Simulation summary

HSE06 hybrid DFT gives Pb3Yb4O12 (space group P-1) a calculated bandgap energy of 2.51 eV.
r2SCAN meta-GGA predicts that K4HgF6 (space group R-3c) has a ΔE_f of -2.59 eV per atom.
r2SCAN meta-GGA gives CaIr2Al3 (space group Cmcm) a C11 of 113 GPa, a C12 of 81.7 GPa, a C13 of 52.7 GPa, a C22 of 195 GPa, a C23 of 84.8 GPa and a C33 of 306 GPa.
r2SCAN meta-GGA gives TaRhGa (space group P-62m) a mean Bader effective charge Q_B of Ta of 1.16 e, a mean Bader effective charge Q_B of Rh of -1.12 e and a mean Bader effective charge Q_B of Ga of -0.03 e.
r2SCAN meta-GGA predicts that GaV4N2S (space group P-6m2) has an electronic density of states at the Fermi level N(E_F) of 0.67 per eV per atom.
r2SCAN+rVV10 gives Ca7Bi3O2 (space group Cmmm) a ρ_calc of 5.30 g/cm^3.
r2SCAN meta-GGA predicts that Ni2PtCu (space group Cmmm) has an electron occupation of the 3d subshell per nickel atom of 8.8, an E_F-referenced center of mass of the occupied Ni 3d partial DOS of -1.80 eV, an electron occupation of the 5d subshell per platinum atom of 9.0, an E_F-referenced center of mass of the occupied Pt 5d partial DOS of -3.98 eV, an electron occupation of the 3d subshell per copper atom of 9.8 and an E_F-referenced center of mass of the occupied Cu 3d partial DOS of -2.65 eV.
r2SCAN meta-GGA gives NiRh7 (space group Fm-3m) a Ni-3d N(E_F) per eV per Ni atom of 0.78 and a Rh-4d N(E_F) per eV per Rh atom of 1.05.
r2SCAN meta-GGA predicts that Sr2Pt3GaGe4 (space group P-4m2) has a reflectance at 450 nm of 49 %, a reflectance at 550 nm of 60 %, a reflectance at 633 nm of 57 % and a reflectance at 650 nm of 57 %.
r2SCAN meta-GGA predicts that Y4Ga3Sn (space group Imm2) has an atomic volume of 24.8 Å^3/atom.
r2SCAN meta-GGA gives SrY12Ni6 (space group Im-3) an electronic density of states at the Fermi level N(E_F) of 0.48 per eV per atom.
r2SCAN+rVV10 gives C10H4O2S4 (space group P-1) a mean Bader effective charge Q_B of C of 0.15 e, a mean Bader effective charge Q_B of H of 0.09 e, a mean Bader effective charge Q_B of O of -1.15 e and a mean Bader effective charge Q_B of S of 0.10 e.
r2SCAN+rVV10 gives PtBi2Te (space group R-3m) a mean atoms-in-molecules (AIM) basin volume for Pt of 25.1 Å3, a mean atoms-in-molecules (AIM) basin volume for Bi of 24.8 Å3 and a mean atoms-in-molecules (AIM) basin volume for Te of 34.4 Å3.
r2SCAN meta-GGA predicts that HfCrGa5 (space group P4/mmm) has a mean Bader effective charge Q_B of Hf of 1.35 e, a mean Bader effective charge Q_B of Cr of 0.46 e and a mean Bader effective charge Q_B of Ga of -0.36 e.
r2SCAN meta-GGA gives Y2CoSn4 (space group Amm2) an electron occupation of the 5p subshell per tin atom of 2.8 and an E_F-referenced center of mass of the occupied Sn 5p partial DOS of -2.99 eV.
r2SCAN+rVV10 predicts that C16H12Br2CuN4 (space group P-1) has a hole mass along an axis tilted 11° from [110] of 38 m₀.
r2SCAN+rVV10 shifted to the HSE06 gap predicts that ordered Mg0.5Cd0.5Se0.5S0.5 (space group P3m1) has an optical absorption edge at 1 μm⁻¹ (direct transitions only) of 2.80 eV, a calculated energy difference ΔE (absorption onset minus band gap) of 0.03 eV, an optical absorption edge at 10 μm⁻¹ (direct transitions only) of 3.97 eV, an α_dir(589 nm) of 0.00 per μm and an ideal solar cell efficiency for a 0.5 μm thick absorber with direct absorption only of 6.9 %.
r2SCAN meta-GGA predicts that Rh4InSb3 (space group Pm) has a C11 of 243 GPa, a C12 of 123 GPa, a C13 of 115 GPa, a C22 of 205 GPa, a C23 of 98.3 GPa and a C33 of 168 GPa.
r2SCAN meta-GGA predicts that Hf3Ir2Zn (space group P4/mmm) has an EFG V_zz (Zn) of 2.49 ×10²¹ V/m², a Zn-site field-gradient asymmetry parameter of 0.00, a magnitude of the Zn quadrupole coupling constant of 7.33 MHz and a highest NQR transition frequency for Zn of 2.20 MHz.
r2SCAN+U gives tetragonal perovskite PbVO3 an energy separation to the next valence band of the same spin of 0.76 eV.
r2SCAN+U+rVV10 shifted to the HSE06 gap gives RbMoBr3Cl3 (space group Cm) a refractive index in the long-wavelength limit of 2.35, an ε_inf of 5.54, an optical constant n at 589 nm of 2.28, a Δn(λ → ∞) of 0.356, a refractive-index anisotropy at 589 nm of 0.744 and an optical absorption edge at 1 μm⁻¹ (direct transitions only) of 1.21 eV.
r2SCAN meta-GGA predicts that AgCuCr4Se8 (space group F-43m) has a saturation magnetization of 0.43 T and a spin polarisation at the Fermi level of 49 %.
r2SCAN meta-GGA predicts that Zn2SnS4 (space group I-42m) has a minimum Zn–S interatomic distance of 2.34 angstrom and a minimum Sn–S interatomic distance of 2.41 angstrom.
r2SCAN+U+rVV10 predicts that MnThI6 (space group P-31m) has an energy separation to the next valence band of the same spin of 0.02 eV.